Calculated properties

r²SCAN ΔSCF on r²SCAN+rVV10 geometries predicts that a surface Zr atom (bonded to 6 O, and to C of the adsorbate; 1.8 Å below the adsorbate-free surface's top heavy atom) beside reacted CF2 (split into CHFO (with OH from the slab, on Zr) and F (on Zr)) on monoclinic ZrO2(-111) hydroxylated to 4.5 bridged OH groups/nm² (coverage 0.75 per nm²) (remark: its lab check passed, but had no case like this; other products may be lower; less sure for a transition metal in a compound) has an EB(Zr 3d5/2) − EB(substrate Zr 3d5/2) of -0.02 eV, a Zr 3d5/2 XPS shift due to initial-state effects, measured from the substrate's own peak of -0.10 eV and a core-hole screening contribution to the Zr 3d5/2 BE shift relative to the substrate signal of 0.08 eV.
PBEsol ΔSCF on r²SCAN+rVV10 geometries gives a Si atom (in Cl3Si; bonded to 3 Cl, and to O of the surface) of reacted SiHCl3 (split into Cl3HOSi (with OH from the slab, with no bond to the surface) and H (on Ge)) on Ge(100)-(2×1) with every dimer capped by one OH and one H, the OH groups aligned on one side of the row (coverage 0.78 per nm²) (remark: its lab check passed, but had no case like this; other products may be lower) a Si 2p3/2 BE (vs. E_vac of the adsorbate-free surface, one-point calibration to experiment) of 108.05 eV.
r²SCAN+rVV10 gives C54-type TiSi2(001), clean and reconstructed, after N adsorption at 5.1 nm⁻² (1.57 nm² cell) (remark: a rebuilt layer, which a real surface needn't reach) a mean Bader charge of added N bonded to 2 Si and 2 Ti of -2.19 e, an average N–Ti bond distance of added N atoms bonded to 2 Si and 2 Ti of 2.214 Å and an avg. N–Si bond length, added N coordinated by 2 Si and 2 Ti atoms of 1.743 Å.
HSE predicts that C on O's site next to a vacancy of O in β-Ga2O3 (C2/m) (charge -1, spin 1/2, on the O site with 3 Ga at a mean 1.91 Å and the O site with 4 Ga at a mean 2.01 Å, about Cs symmetry, nucleus: O with 3 Ga at 1.83 to 1.95 Å, 4.31 Å from the atom with the most spin) (remark: this charge is never the stable one) has a smallest-magnitude principal value of the ¹⁷O hyperfine tensor of -5.65 MHz, an intermediate-magnitude principal value of the ¹⁷O hyperfine tensor of -5.68 MHz, an oxygen-17 hyperfine interaction tensor eigenvalue farthest from zero of -7.87 MHz and an A_iso^core(¹⁷O) of 0.44 MHz.
GGA-PBEsol predicts that the band of the O-H stretch of OH bonded to Hf (one mode per cell) at the reacting site before the step O-H* + MoO2Cl2 → O-MoO2Cl* + HCl on amorphous HfO2 with 6.7 OH/nm² (1.2 nm² cell) (remark: not checked against measurements; one small patch, and a learned potential made the glass) has an integrated IR absorption intensity per cell, polarised along the surface normal of 12 km/mol.
r²SCAN gives a Ga atom (with a share of the trapped electrons; neighbours O at 1.83, 1.98 and 2.03 Å; nearest metal In at 2.71 Å; 1.55 Å from the defect) at an O vacancy (charge 0; the missing O was bonded to 1 In and 2 Ga; nearest metals In at 1.2 Å, Ga at 1.6 Å, Ga at 3.2 Å, Ga at 3.3 Å and Ga at 3.4 Å) in amorphous In-Ga-Zn oxide (In:Ga:Zn = 1:4:1) (remark: a learned potential made the glass; includes a lasting rearrangement of the glass) a number of s electrons gained within the atom's sphere on introducing the defect of 0.10.
r²SCAN predicts that a Zn atom (bonded to 4 O; 2.24 Å from the defect) at an O vacancy (charge +2; the missing O was bonded to 1 In, 2 Ga and 1 Zn; nearest metals Zn at 2.2 Å, Ga at 2.3 Å, Ga at 2.3 Å, In at 2.5 Å and Ga at 3.3 Å) in amorphous indium gallium zinc oxide with an atomic ratio of In:Ga:Zn = 2:3:1 (remark: not checked against measurements; a learned potential made the glass; includes a lasting rearrangement of the glass; without the cell's charged background, about 0.2 eV higher per unit of positive charge; with the core hole its sign may differ) has a Zn 1s binding energy shift without final-state effects, relative to the Zn average in the defect-free film of -0.16 eV and an initial-state ΔBE(Zn 1s) vs. the same atom without the defect of -0.17 eV.
HISS gives the complex formed by a platinum substitutional and a carbon interstitial defect in diamond cubic Si (net spin 1 μB at charge +1 and 0 μB at charge 0, in a metastable form at charge 0) (remark: the same atoms are lower as another defect; a lower electronic state was found; such values missed their lab check) a vertical emission energy for radiative capture of an electron by the defect in charge state +1 of 0.68 eV, a vertical optical ionization energy, electron to the conduction band, initial charge state 0 of 0.91 eV, a classical (Franck-Condon) emission energy for radiative hole capture at charge 0 of 0.51 eV and a vertical excitation energy from the VBM to the defect level, initial charge state +1 of 0.75 eV.
r²SCAN gives an O atom (bonded to 4 Zn; to 5 Zn without the defect; 2.86 Å from the defect) at an O vacancy holding one H (charge +1; as H on metal; the missing O was bonded to 1 Ga and 3 Zn; nearest metals Ga at 1.9 Å, Zn at 2.0 Å, Zn at 2.5 Å, Zn at 2.6 Å and Zn at 3.5 Å) in amorphous oxide of Ga and Zn in the atomic ratio 1:2 (remark: not checked against measurements; a learned potential made the glass; without the cell's charged background, about 0.2 eV higher per unit of positive charge; with the core hole its sign may differ) an O 1s binding energy shift without final-state effects, relative to the O average in the defect-free film of 0.21 eV and an initial-state ΔBE(O 1s) vs. the same atom without the defect of -0.05 eV.
LAK with a full core hole on r²SCAN geometries predicts that an O atom (of a hydroxyl; neighbours Zn at 1.96 Å (which has 4 O), In at 2.03 Å (4 O); H at 0.993 Å; 0.99 Å from the defect) at interstitial H (charge +1; as a hydroxyl; nearest metals Zn at 2.5 Å, Ga at 2.7 Å, In at 2.8 Å, Zn at 3.0 Å and Zn at 3.1 Å) in amorphous In-Ga-Zn oxide (In:Ga:Zn = 1:3:6) (1 eV broadening, energy scale calibrated to ZnO's measured peak) (remark: not checked against measurements; a learned potential made the glass) has an O K-edge XAS peak cross-section (1st of 2 peaks) of 1.21 Mb and an O K-edge absorption cross section at the 2nd of 2 peaks of 0.49 Mb.
RPBE//rev-vdW-DF2 predicts that the reaction Si2H6* → 2 SiH3* on Ru(0001) precovered with 2.5 acac per nm² (1.59 nm² cell, acac: acetylacetonate) (remark: any barrier to entering the layer is left out; the top lies below the separated reactants or products) has a transition-state level on the energy profile, with the gas-phase reactant as zero of -2.80 eV.
HSE predicts that an O vacancy near the interface of Al2SiO5 on GaN(0001) (2.6 Å into the amorphous Al2SiO5 from interface 1, the Ga face, (0001), of GaN against Al2SiO5, at a site bonded to 2 Si) (remark: one site in one model; a metastable level; includes a wider rearrangement of the stack; not converged with the cell's size; a lower structure may be missing; this method missed its lab check) has a defect transition level (+2/+1) above EV of GaN of 2.61 eV, a (+2/+1) charge transition level below the CBM of GaN of 0.60 eV, an ε(+2/+1) − E_VBM, a-Al2SiO5 of 3.44 eV and an energy from the +2/+1 transition level up to the amorphous Al2SiO5 CBM of 2.28 eV.
r²SCAN+rVV10 gives the band of the bend of CH bonded to two C and Hf (mixed with the C-C stretch of CH bonded to two C and Hf; the 2nd highest in wavenumber of 7 such; 2 modes per cell) at the reacting site after the step O-H* + Hf(MeCp)2Me(OMe) → O-Hf(MeCp)Me(OMe)* + MeCpH on α-cristobalite SiO2(101) surface with 4.9 single silanol groups per nm² (1.6 nm² cell) (remark: the product may have lower forms) a relative contribution of the named vibration to the band of 53 %.
rev-vdW-DF2 predicts that a bilayer heterojunction with a GaSe top layer and a polar CuBiP2Se6 bottom layer (√3×√3 on 1×1 cells, rotated by 30°, the polar layer strained to fit, the polar layer's dipole away from GaSe, which lies on its side without the Cu) (remark: not checked against measurements) has a vacuum-to-vacuum electrostatic potential step (top minus bottom) of -0.320 V.
r²SCAN gives a missing oxygen atom in theta-Al2O3 (on the O site with 3 Al neighbours at a mean 1.83 Å, net spin 0 μB at charge +2 and 1 μB at charge +1) (remark: one charge is never the lowest (negative U); one vibration describes it poorly; such values missed their lab check) a Huang–Rhys factor S for relaxation in charge state +2 from the geometry of charge state +1 of 58, an effective phonon frequency ħΩ for charge state +2 in the +2/+1 configuration coordinate diagram of 37 meV, a Huang–Rhys factor S for relaxation in charge state +1 from the geometry of charge state +2 of 52, an effective phonon frequency ħΩ for charge state +1 in the +2/+1 configuration coordinate diagram of 39 meV and a full width at half maximum of the emission band at 0 K for electron capture at charge +2 of 0.49 eV.
HSE predicts that the complex formed by an aluminum substitutional on gallium and a fluorine substitutional on nitrogen in wurtzite GaN (No. 186) (charge +1, spin 1/2, about Cs symmetry, nucleus: Ga with 3 N at 1.89 to 1.91 Å, 3.4 Å from the atom with the most spin, mean of 2 alike) (remark: this charge is never the stable one; the isotropic part lacks core polarization) has a ⁶⁹Ga isotropic hyperfine coupling of 104 MHz and an axial hyperfine coupling constant b of ⁶⁹Ga (with A∥ = a + 2b) of 14.1 MHz.